DFT results

r2SCAN predicts that Pd7 Sb2 Sr3 (P2/m, monoclinic) has an E<sub>f</sub> of -0.7 eV/atom. r²SCAN+rVV10 predicts that Ni1 Pa1 Rb1 Te3 (P2<sub>1</sub>/m, monoclinic) has an E<sub>f</sub> of -0.9 eV/atom. r2SCAN predicts that Hf1 Sc7 (Fm-3m, cubic) has an E<sub>f</sub> of 0.1 eV/atom. r²SCAN+rVV10 predicts that CeAg3I2Br6 (C2/m) has an E<sub>f</sub> of -0.9 eV/atom.